When monoclinic C₆H₂₁GaN₃P (space group No. 9) is calculated with PET-OMAD-S+D3(BJ) (machine-learned potential), the Hill-averaged shear modulus G_H is 3.48 GPa, the modulus of elasticity (Hill average) is 9.04 GPa and the Poisson's ratio (Hill) is 0.299.
We ran MACE-MPA-0 (machine-learned potential) on cubic Ag₃Pt (space group No. 221) and found that its Hill-averaged shear modulus G_H is 38.65 GPa, its modulus of elasticity (Hill average) is 104.2 GPa, its elastic stiffness constant C11 is 143.8 GPa, its elastic stiffness constant C12 is 98.60 GPa, its elastic stiffness constant C44 is 55.35 GPa and its Poisson's ratio (Hill) is 0.347.
When triclinic C₂H₈ClNOPb (space group No. 2) is calculated with rVV10, the Hill-averaged shear modulus G_H is 3.84 GPa, the modulus of elasticity (Hill average) is 10.10 GPa and the Poisson's ratio (Hill) is 0.317.
When tetragonal CuNb₇ (space group No. 139) is calculated with PET-OMat-S (machine-learned potential), the Hill-averaged shear modulus G_H is 23.87 GPa, the modulus of elasticity (Hill average) is 68.21 GPa, the elastic stiffness constant C11 is 202.8 GPa, the elastic stiffness constant C12 is 151.9 GPa, the elastic stiffness constant C13 is 130.3 GPa and the elastic stiffness constant C33 is 206.9 GPa.
We ran PET-OMat-S (machine-learned potential) on tetragonal Ag₄HfSc₃ (space group No. 139) (I4/mmm-type order, 50% pairs of dissimilar atoms) and found that its Hill-averaged shear modulus G_H is 24.36 GPa, its modulus of elasticity (Hill average) is 66.70 GPa, its Γ-point frequency of the computational cell's topmost phonon branch is 199.7 cm-1, its E − E(P4/mmm ordering) is 6.859 meV atom⁻¹, its Poisson's ratio (Hill) is 0.369 and its polycrystalline P-wave velocity is 3.918 km s⁻¹.
When rhombohedral TiZnCl₆ (space group No. 148) is calculated with PET-MAD-S 1.6 (machine-learned potential), the Hill-averaged shear modulus G_H is 21.50 GPa, the modulus of elasticity (Hill average) is 52.99 GPa, the elastic stiffness constant C11 is 54.46 GPa, the elastic stiffness constant C12 is 12.68 GPa, the elastic stiffness constant C13 is 22.21 GPa and the elastic stiffness constant C33 is 84.11 GPa.
We ran SevenNet-0 (machine-learned potential) on orthorhombic Ge₃Nb₃N₄O₆ (space group No. 38) and found that its Hill-averaged shear modulus G_H is 48.50 GPa, its modulus of elasticity (Hill average) is 129.6 GPa, its Poisson's ratio (Hill) is 0.336, its polycrystalline P-wave velocity is 5.966 km s⁻¹, its polycrystalline shear wave velocity is 2.962 km s⁻¹ and its Debye temperature Θ_D from the average sound velocity is 430.2 K.
We ran PET-MAD-S 1.6 (machine-learned potential) on trigonal ZnCd₅S₂Te₄ (space group No. 156) and found that its Hill-averaged shear modulus G_H is 14.73 GPa, its modulus of elasticity (Hill average) is 39.77 GPa, its elastic stiffness constant C11 is 67.53 GPa, its elastic stiffness constant C12 is 31.65 GPa, its elastic stiffness constant C13 is 30.42 GPa and its elastic stiffness constant C33 is 78.57 GPa.
We ran MACE-MPA-0 (machine-learned potential) on rhombohedral Al₄Ag₂Ti (space group No. 166) and found that its Hill-averaged shear modulus G_H is 36.61 GPa, its modulus of elasticity (Hill average) is 96.14 GPa, its elastic stiffness constant C11 is 138.1 GPa, its elastic stiffness constant C12 is 63.85 GPa, its elastic stiffness constant C13 is 52.75 GPa and its elastic stiffness constant C33 is 157.2 GPa.
When tetragonal BaLi₂SiSe₄ (space group No. 121) is calculated with PBEsol, the Hill-averaged shear modulus G_H is 19.30 GPa, the modulus of elasticity (Hill average) is 49.47 GPa, the elastic stiffness constant C11 is 68.28 GPa, the elastic stiffness constant C12 is 30.39 GPa and the elastic stiffness constant C13 is 24.87 GPa.
We ran PET-MAD-S 1.6 (machine-learned potential) on orthorhombic SnHg₂PbS₄ (space group No. 47) and found that its Hill-averaged shear modulus G_H is 23.21 GPa, its modulus of elasticity (Hill average) is 61.92 GPa, its Poisson's ratio (Hill) is 0.334, its polycrystalline P-wave velocity is 3.495 km s⁻¹, its polycrystalline shear wave velocity is 1.746 km s⁻¹ and its Debye temperature Θ_D from the average sound velocity is 204.1 K.
When cubic Co₄NbSc (space group No. 216) is calculated with MACE-MPA-0 (machine-learned potential), the Hill-averaged shear modulus G_H is 60.23 GPa, the modulus of elasticity (Hill average) is 161.6 GPa, the elastic stiffness constant C11 is 234.8 GPa, the elastic stiffness constant C12 is 137.4 GPa, the elastic stiffness constant C44 is 69.45 GPa and the Poisson's ratio (Hill) is 0.341.
When hexagonal PtKH₃ (space group No. 194) is calculated with PBEsol, the Hill-averaged shear modulus G_H is 16.55 GPa, the modulus of elasticity (Hill average) is 42.39 GPa, the elastic stiffness constant C11 is 36.01 GPa, the elastic stiffness constant C12 is 14.06 GPa, the elastic stiffness constant C13 is 6.02 GPa and the elastic stiffness constant C33 is 242.7 GPa.
We ran PBEsol on trigonal ordered Cs₀.₅Rb₀.₅MgSb₀.₅P₀.₅ (space group No. 164) and found that its Hill-averaged shear modulus G_H is 15.43 GPa, its modulus of elasticity (Hill average) is 38.19 GPa, its elastic stiffness constant C11 is 64.50 GPa, its elastic stiffness constant C12 is 26.62 GPa and its elastic stiffness constant C13 is 8.20 GPa.
We ran r²SCAN on rhombohedral InHgPS (space group No. 160) and found that its Hill-averaged shear modulus G_H is 25.38 GPa, its modulus of elasticity (Hill average) is 67.02 GPa, its elastic stiffness constant C11 is 99.38 GPa, its elastic stiffness constant C12 is 41.90 GPa and its elastic stiffness constant C13 is 40.43 GPa.
We ran SevenNet-l3i5 (machine-learned potential) on cubic Cu₄AgTa (space group No. 216) (using the TaRhCu₄ cell parameters) and found that its Hill-averaged shear modulus G_H is 59.83 GPa, its modulus of elasticity (Hill average) is 165.5 GPa, its elastic stiffness constant C11 is 294.8 GPa, its elastic stiffness constant C12 is 206.3 GPa, its elastic stiffness constant C44 is 73.19 GPa and its Poisson's ratio (Hill) is 0.383.